Q: What does r²SCAN give for TlPdGaF₆ (#149)?
A: The absolute value of the spin moment μS at the Pd site (SOC included) is 1.42 μB.

Task: estimate the r²SCAN result for Mn₃GeN (#63).
Answer: unscreened plasma frequency 2.18 eV, RMS Fermi velocity 2.66 ×10⁵ m/s, interconnect figure of merit ρλ 30.5 ×10⁻¹⁶ Ω m², lowest Drude plasma frequency 2.03 eV, maximum plasma frequency 2.45 eV and resistivity × MFP along the best axis 25.7 ×10⁻¹⁶ Ω m²

Task: estimate the r²SCAN result for La₂Ir (#136).
Answer: avg. Bader charge (La) 1.15 e and avg. Bader charge (Ir) -2.30 e

Q: What does r²SCAN give for Ta6NbRu5 (Immm)?
A: The reflectivity at 450 nm is 58 %, the reflectivity at 550 nm is 56 %, the reflectivity at 633 nm is 57 % and the reflectivity at 650 nm is 57 %.

Task: estimate the r²SCAN result for TiFeGe (#62).
Answer: E_f -0.51 eV/atom

Task: estimate the r²SCAN result for Ca₃Th₂ZrN₆ (#12).
Answer: E_f -1.64 eV/atom

Task: estimate the r2SCAN+SOC result for BiIn₂GaS₆ (#15).
Answer: valence-band spin splitting 0.00 meV, spin-splitting coefficient αVB 0.00 eV Å, energy separation of the spin-split conduction bands 0.00 meV and linear spin-splitting coefficient of the conduction band 0.00 eV Å

Q: What does r²SCAN give for Mg₅Ta₃N₈ (#166)?
A: The width of the hyperbolic frequency range is 0.11 eV and the average imaginary part of the interband relative permittivity (800–2500 nm) is 0.78.